Calculated properties

Compound & Space group & Theory & Remark & Result \\
\hline
TlSiS3 & P-31m & HSE06+D3 & - & calculated electronic band gap 1.19 eV \\
CaGaSiN & P4/nmm & TPSS & - & enthalpy of formation -0.55 eV atom⁻¹ \\
AuSnAs & P3m1, #156 & DFT (PBEsol) & without LO-TO splitting & highest optical phonon frequency at Γ 136 cm-1 \\
Si$_{2}$Ge$_{3}$C & Cm, #8 & DFT (r2SCAN) & - & lowest Γ-point phonon frequency excluding acoustic modes (imaginary reported as negative) 81.70 cm-1 \\